First-principles data

Formula & System & Theory & Remark & Result \\
\hline
gas-phase reaction Ru(C2H5)Cp(CO)2 + B(OH)(OSiH3)2 → Ru(OB(OSiH3)2)Cp(CO)2 + C2H6 & second reactant: a molecular model of boron's hydroxyl; surface modeled: silica & transition-state theory with Eckart tunneling on PBE0-D3(BJ)//ωB97X-D3(BJ) & not checked against measurements & common logarithm of the high-pressure limiting rate coefficient in cm³ molecule⁻¹ s⁻¹ at 100 °C -37.3; common logarithm of the high-pressure limiting rate coefficient in cm³ molecule⁻¹ s⁻¹ at 200 °C -32.8; common logarithm of the high-pressure limiting rate coefficient in cm³ molecule⁻¹ s⁻¹ at 300 °C -29.9; common logarithm of the high-pressure limiting rate coefficient in cm³ molecule⁻¹ s⁻¹ at 400 °C -27.8 \\
exchange reaction GeH$_{4}$(g) + Zn(C$_{2}$H$_{5}$)$_{2}$(g) → GeH$_{3}$CH$_{2}$CH$_{3}$(g) + ZnH(C$_{2}$H$_{5}$)(g) & - & transition-state theory with Eckart tunneling on r2SCAN-D4//ωB97X-D3(BJ) & not checked against measurements & common logarithm of the high-pressure limiting rate coefficient in cm³ molecule⁻¹ s⁻¹ at 100 °C -33.4; common logarithm of the high-pressure limiting rate coefficient in cm³ molecule⁻¹ s⁻¹ at 200 °C -29.3; common logarithm of the high-pressure limiting rate coefficient in cm³ molecule⁻¹ s⁻¹ at 300 °C -26.5; common logarithm of the high-pressure limiting rate coefficient in cm³ molecule⁻¹ s⁻¹ at 400 °C -24.6 \\
protolytic elimination of H$_{2}$ from SiH$_{4}$ + HCl to form SiH$_{3}$Cl in the gas phase & - & transition-state theory with Eckart tunneling on CCSD(T)//ωB97X-D3(BJ) & the same calculation in ωB97M-V missed its lab check on rates & common logarithm of the high-pressure limiting rate coefficient in cm³ molecule⁻¹ s⁻¹ at 100 °C -35.1; common logarithm of the high-pressure limiting rate coefficient in cm³ molecule⁻¹ s⁻¹ at 200 °C -30.2; common logarithm of the high-pressure limiting rate coefficient in cm³ molecule⁻¹ s⁻¹ at 300 °C -26.9; common logarithm of the high-pressure limiting rate coefficient in cm³ molecule⁻¹ s⁻¹ at 400 °C -24.6 \\
the gas-phase abstraction ScCl3 + SiH3 → ScCl2 + SiH3Cl & - & transition-state theory with Eckart tunneling on CCSD(T)//ωB97X-D3(BJ) & not checked against measurements; in ωB97M-V at 300 °C it's limited by the products' separation, so only an upper bound; overstated, as the saddle lies below the reactants; its basis overbinds saddles with such heavy atoms, so the barrier is probably too low & common logarithm of the high-pressure limiting rate coefficient in cm³ molecule⁻¹ s⁻¹ at 100 °C -18.8; common logarithm of the high-pressure limiting rate coefficient in cm³ molecule⁻¹ s⁻¹ at 200 °C -16.9; common logarithm of the high-pressure limiting rate coefficient in cm³ molecule⁻¹ s⁻¹ at 300 °C -15.7; common logarithm of the high-pressure limiting rate coefficient in cm³ molecule⁻¹ s⁻¹ at 400 °C -14.8 \\
exchange reaction TaI$_{5}$(g) + SiH$_{2}$Cl$_{2}$(g) → TaHI$_{4}$(g) + SiHCl$_{2}$I(g) & - & transition-state theory with Eckart tunneling on ωB97M-V//ωB97X-D3(BJ) & not checked against measurements & common logarithm of the high-pressure limiting rate coefficient in cm³ molecule⁻¹ s⁻¹ at 100 °C -25.0; common logarithm of the high-pressure limiting rate coefficient in cm³ molecule⁻¹ s⁻¹ at 200 °C -23.0; common logarithm of the high-pressure limiting rate coefficient in cm³ molecule⁻¹ s⁻¹ at 300 °C -21.7; common logarithm of the high-pressure limiting rate coefficient in cm³ molecule⁻¹ s⁻¹ at 400 °C -20.7 \\
exchange reaction MoCl$_{5}$(g) + BH$_{3}$(g) → MoHCl$_{4}$(g) + BH$_{2}$Cl(g) & - & transition-state theory with Eckart tunneling on PBE0-D3(BJ)//ωB97X-D3(BJ) & not checked against measurements; in ωB97M-V at 300 °C it's limited by collisions, so only an upper bound; overstated, as the saddle lies below the reactants & common logarithm of the high-pressure limiting rate coefficient in cm³ molecule⁻¹ s⁻¹ at 100 °C -9.2; common logarithm of the high-pressure limiting rate coefficient in cm³ molecule⁻¹ s⁻¹ at 200 °C -9.2; common logarithm of the high-pressure limiting rate coefficient in cm³ molecule⁻¹ s⁻¹ at 300 °C -9.3; common logarithm of the high-pressure limiting rate coefficient in cm³ molecule⁻¹ s⁻¹ at 400 °C -9.6 \\
protolytic elimination of CH$_{3}$CHCH$_{2}$ from Co(CH$_{2}$CHCH$_{2}$)(CO)$_{3}$ + CH$_{3}$OH to form Co(CH$_{3}$O)(CO)$_{3}$ in the gas phase & - & transition-state theory with Eckart tunneling on PBE0-D3(BJ)//ωB97X-D3(BJ) & the same calculation in ωB97M-V missed its lab check on rates; needs a change of spin, so may be far slower & log10 of the HPL rate coefficient (cm³ molecule⁻¹ s⁻¹) on the triplet PES at 100 °C -26.2; log10 of the HPL rate coefficient (cm³ molecule⁻¹ s⁻¹) on the triplet PES at 200 °C -23.3; log10 of the HPL rate coefficient (cm³ molecule⁻¹ s⁻¹) on the triplet PES at 300 °C -21.4; log10 of the HPL rate coefficient (cm³ molecule⁻¹ s⁻¹) on the triplet PES at 400 °C -20.0 \\
silyl-transfer reaction TiF$_{4}$ + SiH$_{4}$ → Ti(SiH$_{3}$)F$_{3}$ + HF in the gas phase & - & transition-state theory with Eckart tunneling on ωB97M-V//ωB97X-D3(BJ) & not checked against measurements & common logarithm of the high-pressure limiting rate coefficient in cm³ molecule⁻¹ s⁻¹ at 100 °C -42.1; common logarithm of the high-pressure limiting rate coefficient in cm³ molecule⁻¹ s⁻¹ at 200 °C -35.7; common logarithm of the high-pressure limiting rate coefficient in cm³ molecule⁻¹ s⁻¹ at 300 °C -31.5; common logarithm of the high-pressure limiting rate coefficient in cm³ molecule⁻¹ s⁻¹ at 400 °C -28.6 \\
Co(CO)₃ + N₂O → CoO(CO)₃ + N₂ (O transfer, gas phase) & - & transition-state theory with Eckart tunneling on PW6B95-D3(BJ)//ωB97X-D3(BJ) & the same calculation in ωB97M-V missed its lab check on rates; spin-contaminated; needs a change of spin, so may be far slower & decadic logarithm of the limiting high-pressure rate coefficient k$_{∞}$ (cm³ molecule⁻¹ s⁻¹) for reaction on the doublet surface at 100 °C -24.9; decadic logarithm of the limiting high-pressure rate coefficient k$_{∞}$ (cm³ molecule⁻¹ s⁻¹) for reaction on the doublet surface at 200 °C -22.3; decadic logarithm of the limiting high-pressure rate coefficient k$_{∞}$ (cm³ molecule⁻¹ s⁻¹) for reaction on the doublet surface at 300 °C -20.5; decadic logarithm of the limiting high-pressure rate coefficient k$_{∞}$ (cm³ molecule⁻¹ s⁻¹) for reaction on the doublet surface at 400 °C -19.3 \\
the gas-phase protolysis Ru(EtCp)(dmpd) + HCOOH → Ru(EtCp)(HCOO) + Hdmpd & Hdmpd: 2,4-dimethyl-1,3-pentadiene, dmpd: 2,4-dimethylpentadienyl & transition-state theory with Eckart tunneling on PW6B95-D3(BJ)//ωB97X-D3(BJ) & the same calculation in ωB97M-V missed its lab check on rates; part of the path wasn't followed, so the barrier may be higher & common logarithm of the high-pressure limiting rate coefficient in cm³ molecule⁻¹ s⁻¹ at 100 °C -25.3; common logarithm of the high-pressure limiting rate coefficient in cm³ molecule⁻¹ s⁻¹ at 200 °C -23.2; common logarithm of the high-pressure limiting rate coefficient in cm³ molecule⁻¹ s⁻¹ at 300 °C -21.7; common logarithm of the high-pressure limiting rate coefficient in cm³ molecule⁻¹ s⁻¹ at 400 °C -20.7 \\
the gas-phase ligand exchange SiH2I2 + SiH2Cl2 → SiHClI2 + SiH3Cl & - & transition-state theory with Eckart tunneling on PBE0-D3(BJ)//ωB97X-D3(BJ) & not checked against measurements & common logarithm of the high-pressure limiting rate coefficient in cm³ molecule⁻¹ s⁻¹ at 100 °C -36.5; common logarithm of the high-pressure limiting rate coefficient in cm³ molecule⁻¹ s⁻¹ at 200 °C -31.9; common logarithm of the high-pressure limiting rate coefficient in cm³ molecule⁻¹ s⁻¹ at 300 °C -28.9; common logarithm of the high-pressure limiting rate coefficient in cm³ molecule⁻¹ s⁻¹ at 400 °C -26.8 \\
the gas-phase abstraction Ru(dmpd)2 + CH3 → Ru(CH3C(CH2)CHC(CH2)CH2)(dmpd) + CH4 & dmpd: 2,4-dimethylpentadienyl & transition-state theory with Eckart tunneling on PW6B95-D3(BJ)//ωB97X-D3(BJ) & not checked against measurements & common logarithm of the high-pressure limiting rate coefficient in cm³ molecule⁻¹ s⁻¹ at 100 °C -16.6; common logarithm of the high-pressure limiting rate coefficient in cm³ molecule⁻¹ s⁻¹ at 200 °C -16.0; common logarithm of the high-pressure limiting rate coefficient in cm³ molecule⁻¹ s⁻¹ at 300 °C -15.5; common logarithm of the high-pressure limiting rate coefficient in cm³ molecule⁻¹ s⁻¹ at 400 °C -15.1 \\
gas-phase abstraction Rh(C2H4)2(acac) + H → Rh(CH3C(O)CHC(CH2)O)(C2H4)2 + H2 & acac: acetylacetonate & transition-state theory with Eckart tunneling on PBE0-D3(BJ)//ωB97X-D3(BJ) & not checked against measurements & common logarithm of the high-pressure limiting rate coefficient in cm³ molecule⁻¹ s⁻¹ at 100 °C -12.5; common logarithm of the high-pressure limiting rate coefficient in cm³ molecule⁻¹ s⁻¹ at 200 °C -12.1; common logarithm of the high-pressure limiting rate coefficient in cm³ molecule⁻¹ s⁻¹ at 300 °C -11.8; common logarithm of the high-pressure limiting rate coefficient in cm³ molecule⁻¹ s⁻¹ at 400 °C -11.5 \\
the gas-phase reaction HfCpCl3 + Si(NH2)3 → HfCpCl2 + SiCl(NH2)3 & second reactant: a molecular model of a K centre, which is a threefold Si with an unpaired electron; surface modeled: silicon nitride & transition-state theory with Eckart tunneling on r2SCAN-D4//ωB97X-D3(BJ) & not checked against measurements; another of the model's groups binds in the highest saddle, which may lie too low; a far lower saddle may exist; overstated, as the saddle lies below the reactants; strong spin-orbit coupling is left out & common logarithm of the high-pressure limiting rate coefficient in cm³ molecule⁻¹ s⁻¹ at 100 °C -18.4; common logarithm of the high-pressure limiting rate coefficient in cm³ molecule⁻¹ s⁻¹ at 200 °C -18.1; common logarithm of the high-pressure limiting rate coefficient in cm³ molecule⁻¹ s⁻¹ at 300 °C -17.9; common logarithm of the high-pressure limiting rate coefficient in cm³ molecule⁻¹ s⁻¹ at 400 °C -17.8 \\
protolytic elimination of HF from WF$_{6}$ + CH$_{3}$OH to form W(CH$_{3}$O)F$_{5}$ in the gas phase & - & transition-state theory with Eckart tunneling on PBE0-D3(BJ)//ωB97X-D3(BJ) & the same calculation in ωB97M-V missed its lab check on rates & common logarithm of the high-pressure limiting rate coefficient in cm³ molecule⁻¹ s⁻¹ at 100 °C -21.6; common logarithm of the high-pressure limiting rate coefficient in cm³ molecule⁻¹ s⁻¹ at 200 °C -20.0; common logarithm of the high-pressure limiting rate coefficient in cm³ molecule⁻¹ s⁻¹ at 300 °C -18.9; common logarithm of the high-pressure limiting rate coefficient in cm³ molecule⁻¹ s⁻¹ at 400 °C -18.1 \\
gas-phase reaction MoOCl4 + Si(OH)(OSiH3)3 → Mo(OSi(OSiH3)3)(OH)Cl4 & second reactant: a molecular model of a lone silanol; surface modeled: silica & transition-state theory with Eckart tunneling on r2SCAN-D4//ωB97X-D3(BJ) (ωB97X-V for some structures) & not checked against measurements & common logarithm of the high-pressure limiting rate coefficient in cm³ molecule⁻¹ s⁻¹ at 100 °C -25.9; common logarithm of the high-pressure limiting rate coefficient in cm³ molecule⁻¹ s⁻¹ at 200 °C -24.0; common logarithm of the high-pressure limiting rate coefficient in cm³ molecule⁻¹ s⁻¹ at 300 °C -22.8; common logarithm of the high-pressure limiting rate coefficient in cm³ molecule⁻¹ s⁻¹ at 400 °C -21.9 \\
vapor-phase oxidative insertion of the acetylacetonate complex Ir(acac) into SiH$_{2}$Cl$_{2}$ yielding Ir(SiH$_{2}$Cl)(acac)Cl & acac: acetylacetonate & transition-state theory with Eckart tunneling on r2SCAN-D4//ωB97X-D3(BJ) & the same calculation in ωB97M-V missed its lab check on rates; in ωB97M-V at 300 °C it's limited by collisions, so only an upper bound; overstated, as the saddle lies below the reactants; may be far slower at low pressure & common logarithm of the high-pressure limiting rate coefficient in cm³ molecule⁻¹ s⁻¹ at 100 °C -9.6; common logarithm of the high-pressure limiting rate coefficient in cm³ molecule⁻¹ s⁻¹ at 200 °C -9.5; common logarithm of the high-pressure limiting rate coefficient in cm³ molecule⁻¹ s⁻¹ at 300 °C -9.5; common logarithm of the high-pressure limiting rate coefficient in cm³ molecule⁻¹ s⁻¹ at 400 °C -9.5 \\
the gas-phase ligand exchange Ni(CH2CHCH2)Cp + AlCl3 → Ni(CH2CHCH2)Cl + AlCpCl2 & - & transition-state theory with Eckart tunneling on PW6B95-D3(BJ)//ωB97X-D3(BJ) & not checked against measurements; in ωB97M-V at 300 °C it's limited by the products' separation, so only an upper bound; overstated, as the saddle lies below the reactants & common logarithm of the high-pressure limiting rate coefficient in cm³ molecule⁻¹ s⁻¹ at 100 °C -20.2; common logarithm of the high-pressure limiting rate coefficient in cm³ molecule⁻¹ s⁻¹ at 200 °C -17.5; common logarithm of the high-pressure limiting rate coefficient in cm³ molecule⁻¹ s⁻¹ at 300 °C -15.8; common logarithm of the high-pressure limiting rate coefficient in cm³ molecule⁻¹ s⁻¹ at 400 °C -14.6 \\
the gas-phase abstraction MoCl4 + SiH3 → MoCl3 + SiH3Cl & - & transition-state theory with Eckart tunneling on CCSD(T)//ωB97X-D3(BJ) & not checked against measurements; in ωB97M-V at 300 °C it's limited by collisions, so only an upper bound; overstated, as the saddle lies below the reactants; its basis overbinds saddles with such heavy atoms, so the barrier is probably too low & common logarithm of the high-pressure limiting rate coefficient in cm³ molecule⁻¹ s⁻¹ at 100 °C -9.4; common logarithm of the high-pressure limiting rate coefficient in cm³ molecule⁻¹ s⁻¹ at 200 °C -9.9; common logarithm of the high-pressure limiting rate coefficient in cm³ molecule⁻¹ s⁻¹ at 300 °C -10.4; common logarithm of the high-pressure limiting rate coefficient in cm³ molecule⁻¹ s⁻¹ at 400 °C -10.9 \\
gas-phase reaction Si(CH3)3(OCH3) + Si(OH)3(Si(OH)3) → Si(CH3)3(Si(OH)3) + Si(OH)3(OCH3) & second reactant: a molecular model of an oxygen vacancy, which is an Si-Si bond; surface modeled: silica & transition-state theory with Eckart tunneling on PBE0-D3(BJ)//ωB97X-D3(BJ) & not checked against measurements & common logarithm of the high-pressure limiting rate coefficient in cm³ molecule⁻¹ s⁻¹ at 100 °C -36.9; common logarithm of the high-pressure limiting rate coefficient in cm³ molecule⁻¹ s⁻¹ at 200 °C -32.8; common logarithm of the high-pressure limiting rate coefficient in cm³ molecule⁻¹ s⁻¹ at 300 °C -30.1; common logarithm of the high-pressure limiting rate coefficient in cm³ molecule⁻¹ s⁻¹ at 400 °C -28.2 \\
the gas-phase abstraction Ru(cymene)(chd) + H → Ru(cyclo[C(CH(CH2)(CH3))CHCHC(CH3)CHCH])(chd) + H2 & chd: 1,3-cyclohexadiene, cymene: p-cymene & transition-state theory with Eckart tunneling on PBE0-D3(BJ)//ωB97X-D3(BJ) & not checked against measurements & common logarithm of the high-pressure limiting rate coefficient in cm³ molecule⁻¹ s⁻¹ at 100 °C -14.5; common logarithm of the high-pressure limiting rate coefficient in cm³ molecule⁻¹ s⁻¹ at 200 °C -13.8; common logarithm of the high-pressure limiting rate coefficient in cm³ molecule⁻¹ s⁻¹ at 300 °C -13.3; common logarithm of the high-pressure limiting rate coefficient in cm³ molecule⁻¹ s⁻¹ at 400 °C -12.8 \\
bimolecular oxidative-addition reaction between Pt(PF$_{3}$)$_{3}$(g) and H$_{2}$(g) producing PtH$_{2}$(PF$_{3}$)$_{3}$(g) & - & transition-state theory with Eckart tunneling on r2SCAN-D4//ωB97X-D3(BJ) & the same calculation in ωB97M-V missed its lab check on rates; part of the path wasn't followed, so the barrier may be higher; may be far slower at low pressure & common logarithm of the high-pressure limiting rate coefficient in cm³ molecule⁻¹ s⁻¹ at 100 °C -13.6; common logarithm of the high-pressure limiting rate coefficient in cm³ molecule⁻¹ s⁻¹ at 200 °C -13.1; common logarithm of the high-pressure limiting rate coefficient in cm³ molecule⁻¹ s⁻¹ at 300 °C -12.8; common logarithm of the high-pressure limiting rate coefficient in cm³ molecule⁻¹ s⁻¹ at 400 °C -12.5 \\
exchange reaction MoF$_{6}$(g) + BH$_{3}$(g) → MoHF$_{5}$(g) + BH$_{2}$F(g) & - & transition-state theory with Eckart tunneling on ωB97M-V//ωB97X-D3(BJ) & not checked against measurements & common logarithm of the high-pressure limiting rate coefficient in cm³ molecule⁻¹ s⁻¹ at 100 °C -16.0; common logarithm of the high-pressure limiting rate coefficient in cm³ molecule⁻¹ s⁻¹ at 200 °C -15.2; common logarithm of the high-pressure limiting rate coefficient in cm³ molecule⁻¹ s⁻¹ at 300 °C -14.7; common logarithm of the high-pressure limiting rate coefficient in cm³ molecule⁻¹ s⁻¹ at 400 °C -14.3 \\
exchange reaction IrF$_{6}$(g) + Al(C$_{2}$H$_{5}$)$_{3}$(g) → Ir(C$_{2}$H$_{5}$)F$_{5}$(g) + Al(C$_{2}$H$_{5}$)$_{2}$F(g) & - & transition-state theory with Eckart tunneling on r2SCAN-D4//ωB97X-D3(BJ) & not checked against measurements; in ωB97M-V at 300 °C it's limited by collisions, so only an upper bound; overstated, as the saddle lies below the reactants; the pair may be trapped as a complex; strong spin-orbit coupling is left out & common logarithm of the high-pressure limiting rate coefficient in cm³ molecule⁻¹ s⁻¹ at 100 °C -9.6; common logarithm of the high-pressure limiting rate coefficient in cm³ molecule⁻¹ s⁻¹ at 200 °C -9.6; common logarithm of the high-pressure limiting rate coefficient in cm³ molecule⁻¹ s⁻¹ at 300 °C -9.5; common logarithm of the high-pressure limiting rate coefficient in cm³ molecule⁻¹ s⁻¹ at 400 °C -9.5 \\